Computed values

When an In atom (bonded to 6 O; 3.52 Å from the defect) at an O vacancy holding one H (charge -1; as H on metal; the missing O was bonded to 2 In and 2 Zn; nearest metals In at 1.6 Å, In at 2.0 Å, Zn at 2.1 Å, Zn at 3.2 Å and Zn at 3.5 Å) in amorphous InGaZnO_x (In/Ga/Zn molar ratio 5/1/3) is calculated with r²SCAN (remark: such values missed their lab check, which had only other elements; a learned potential made the glass; metals trap two of the electrons, and in HSE06 such forms are almost never as stable as charge +1), the ¹¹⁵In nuclear quadrupole coupling constant (C_Q) is -201 MHz and the quadrupolar asymmetry parameter η<sub>Q</sub> is 0.33.
When an In atom (bonded to 6 O; 2.71 Å from the defect) at interstitial H (charge +1; as a hydroxyl; nearest metals In at 2.7 Å, In at 2.7 Å, In at 2.7 Å, In at 3.2 Å and In at 3.2 Å) in amorphous InGaZnO_x (In/Ga/Zn molar ratio 10/1/1) is calculated with HSE06 on r2SCAN geometries (remark: such values missed their lab check, which had only other elements; a learned potential made the glass; the structure isn't a minimum in HSE06), the ¹¹⁵In nuclear quadrupole coupling constant (C_Q) is -236 MHz.
When an In atom (bonded to 5 O; 2.54 Å from the defect) at an O vacancy holding two H (charge +2; as one H on metal and a hydroxyl; the missing O was bonded to 1 In and 3 Zn; nearest metals Zn at 1.9 Å, Zn at 2.0 Å, In at 2.2 Å, Zn at 2.2 Å and Zn at 2.8 Å) in amorphous indium-zinc oxide (1:2 In:Zn) is calculated with HSE06 on r2SCAN geometries (remark: such values missed their lab check, which had only other elements; a learned potential made the glass), the ¹¹⁵In nuclear quadrupole coupling constant (C_Q) is 221 MHz.
When an In atom (bonded to 5 O; 2.79 Å from the defect) at an O vacancy (charge +2; the missing O was bonded to 3 In; nearest metals In at 2.3 Å, In at 2.7 Å, In at 2.8 Å, Zn at 2.9 Å and Zn at 3.0 Å) in amorphous indium-zinc oxide (2:1 In:Zn) is calculated with HSE06 on r2SCAN geometries (remark: such values missed their lab check, which had only other elements; a learned potential made the glass; includes a lasting rearrangement of the glass), the ¹¹⁵In nuclear quadrupole coupling constant (C_Q) is 232 MHz.
We ran LAK on r2SCAN geometries on an In atom (bonded to 6 O at 2.05 to 2.45 Å) in amorphous indium-gallium oxide (3:1 In:Ga) (no defects, quench #7) (remark: such values missed their lab check, which had only other elements; a learned potential made the glass) and found that its ¹¹⁵In nuclear quadrupole coupling constant (C_Q) is -228 MHz.
We ran HSE06 on r2SCAN geometries on an In atom (bonded to 5 O; 2.47 Å from the defect) at an O vacancy (charge +2; the missing O was bonded to 2 In, 1 Ga and 1 Zn; nearest metals Ga at 1.6 Å, Zn at 1.9 Å, In at 2.5 Å, In at 2.7 Å and In at 3.3 Å) in amorphous InGaZnO_x (In/Ga/Zn molar ratio 2/1/2) (remark: such values missed their lab check, which had only other elements; a learned potential made the glass; includes a lasting rearrangement of the glass) and found that its ¹¹⁵In nuclear quadrupole coupling constant (C_Q) is 144 MHz.
When an In atom (neighbours O at 2.13, 2.18, 2.22, 2.40 and 2.44 Å; H at 1.81 Å; nearest metal In at 3.05 Å; 1.81 Å from the defect) at interstitial H (charge -1; as H on metal; nearest metals In at 1.8 Å, In at 2.0 Å, In at 2.9 Å, In at 3.1 Å and In at 3.1 Å) in In<sub>2</sub>O<sub>3</sub> with an amorphous structure is calculated with HSE06 on r2SCAN geometries (remark: such values missed their lab check, which had only other elements; a learned potential made the glass; usually not the lowest form at this charge; includes a lasting rearrangement of the glass), the ¹¹⁵In nuclear quadrupole coupling constant (C_Q) is -341 MHz and the quadrupolar asymmetry parameter η<sub>Q</sub> is 0.83.
When an In atom (with a share of the trapped electrons; neighbours O at 2.09, 2.17, 2.17 and 2.17 Å; nearest metal In at 2.87 Å; 2.67 Å from the defect) at interstitial H (charge -1; as a hydroxyl; nearest metals Zn at 2.5 Å, Zn at 2.6 Å, In at 2.7 Å, In at 2.7 Å and In at 2.8 Å) in amorphous In-Zn oxide (In:Zn = 5:1) is calculated with HSE06 on r2SCAN geometries (remark: such values missed their lab check, which had only other elements; a learned potential made the glass; it may ionize in a larger cell; metals trap two of the electrons, and in HSE06 such forms are almost never as stable as charge +1), the ¹¹⁵In nuclear quadrupole coupling constant (C_Q) is 132 MHz and the quadrupolar asymmetry parameter η<sub>Q</sub> is 0.86.